Task: estimate the ωB97X-D3(BJ) result for the vapor-phase protonolysis (C5H5)Ru(CO)2Et + CH3CH2OH → Ru(CH3CH2O)(C2H5)(CO)2 + CpH.
Answer: newly formed Ru–O bond distance in product 1 1.89 angstrom, Mayer bond order of the first product's new ruthenium–oxygen bond 0.69, net atomic charge of Ru in the first product by Hirshfeld partitioning 0.44 e, d(H–C) of the new bond in the second product 1.11 angstrom and MBO of the newly formed H–C bond in product 2 0.92

Q: What does ωB97X-D3(BJ) give for the gas-phase protolysis Ru(acac)2(CO)2 + HCl → Ru(acac)Cl(CO)2 + Hacac (Hacac: acetylacetone (enol), acac: acetylacetonate)?
A: The Ru–O interatomic distance for the bond that reacts in the first reactant is 2.05 angstrom, the Mayer bond order of the first reactant's reacting ruthenium–oxygen bond is 0.96, the Hirshfeld charge q_Ru in reactant 1 is 0.45 e, the d(H–Cl) of the reacting bond in the second reactant is 1.28 angstrom and the Mayer bond index for the H-Cl bond that reacts in the second reactant is 0.99.